Calculated properties

rev-vdW-DF2//r²SCAN+rVV10 gives the etch step (*O)3SiCl + Cl2(g) → (*O)2SiCl2 + *OCl (Cl2 breaking the Si-O back bond) on OH-terminated SiO$_{2}$(101) (α-cristobalite, single silanols, 4.9 OH nm⁻²) (cell area 1.63 nm²) (remark: not checked against measurements) an initial-state adsorption energy E$_{ad}$ (negative for binding) of -0.36 eV, an E(product) − E(separated reactants) of 1.97 eV and a reaction energy at the most favourable site found (product relative to separated reactants) of 1.90 eV.
DFT (r2SCAN) predicts that the complex formed by substitutional titanium on the magnesium site and substitutional boron on the magnesium site in periclase (magnesia) (charge +2, C1 but nearly Cs symmetry, local vibrational mode: the 4th highest of 4) (remark: its lab check passed, but had no case like this) has a harmonic frequency ω of 758 cm^-1 and a harmonic vibrational frequency with the defect's ¹¹B replaced by ¹⁰B of 780 cm^-1.
DFT (r2SCAN) predicts that an O atom (bonded to 2 In and 1 Ga; 2.86 Å from the defect) at an O vacancy holding one H (charge +1; as H on metal; the missing O was bonded to 3 In and 1 Zn; nearest metals Zn at 2.0 Å, In at 2.2 Å, In at 2.5 Å, In at 2.5 Å and In at 3.6 Å) in amorphous In-Ga-Zn oxide (In:Ga:Zn = 3:1:2) (remark: such values missed their lab check; a learned potential made the glass) has a nuclear quadrupole coupling constant C_Q of ¹⁷O of 5.46 MHz and a η$_{Q}$ of 0.20.
PBE0-D3(BJ) predicts that gaseous MoCl5(NHMe) has a shortest Mo-Cl bond in the coordination sphere of the central atom of 2.288 Å, a longest Mo–Cl coordination distance at the Mo center of 2.329 Å, a central-atom-to-ligand Mo-N distance of 1.932 Å, a q$_{IAO}$ of the central Mo of 1.32 e and a q$_{Bader}$(Mo), central atom of 2.33 e.
r²SCAN+rVV10 predicts that the ligand transfer F* + Al(C2H5)3 → C2H5* + AlF(C2H5)2, which hands C2H5 to a top Hf atom (originally bonded to 5 F and 3 O) on fluorine-terminated m-HfO$_{2}$(-111) with a F surface density of 18.3 nm⁻² (1.31 nm² supercell) (remark: this method missed its lab check on barriers; a higher saddle may lie on the way; the starting site has a lower form; the surface is metastable, as it has a lower form) has an energy barrier from the adsorbed state of 0.46 eV, a ΔE$_{TS}$ (relative to the separated reactants) of -0.52 eV, a backward barrier from the adsorbed product state of 0.96 eV and a maximum energy climb along the path through desorption, from any state to a later one of 1.63 eV.
r²SCAN+rVV10 gives a shorted capacitor of wurtzite GaN (0001) between Zr-ended ZrN(111) electrodes (8 cation planes thick, rock-salt ZrN strained to fit the film, abrupt single-domain model, planes counted from the interface that the polarization points away from) (remark: not checked against measurements) an out-of-plane polar displacement of cations relative to anions in cation layer 1 of 0.75 Å, an out-of-plane polar displacement of cations relative to anions in cation layer 2 of 0.66 Å, an out-of-plane polar displacement of cations relative to anions in cation layer 3 of 0.66 Å, an out-of-plane polar displacement of cations relative to anions in cation layer 4 of 0.66 Å, an out-of-plane polar displacement of cations relative to anions in cation layer 5 of 0.66 Å and an out-of-plane polar displacement of cations relative to anions in cation layer 6 of 0.66 Å.
scalar-relativistic ωB97M-V predicts that an isolated neutral Be–Ni atom pair (lowest state found, E(AB) − E(A) − E(B)) (remark: not checked against measurements) has an interaction potential at an internuclear distance of 0.8 Å of 43.56 eV, an interaction potential at an internuclear distance of 0.9 Å of 25.09 eV, an interaction potential at an internuclear distance of 1 Å of 14.65 eV, an interaction potential at an internuclear distance of 1.1 Å of 8.523 eV, an interaction potential at an internuclear distance of 1.2 Å of 4.777 eV and an interaction potential at an internuclear distance of 1.3 Å of 2.423 eV.
PBE0-D4//rev-vdW-DF2 predicts that the solid-to-gas transition of Ta$_{2}$Cl$_{10}$ (C2/m phase, molecular solid, 3 formula units in each primitive cell) (remark: the same calculation in rev-vdW-DF2 missed its lab check on differences between like compounds) has an energy of sublimation in the static-lattice approximation of 104.9 kJ mol⁻¹, an enthalpy change on sublimation at 298 K of 99.7 kJ mol⁻¹ and a ΔE$_{disp}$ (D4 part of the static sublimation energy) of 126.5 kJ mol⁻¹.